Computed values

DFT-PBEsol run on orthorhombic K5AuO2I2 (Pbam, #55) finished: me* = 0.78 m0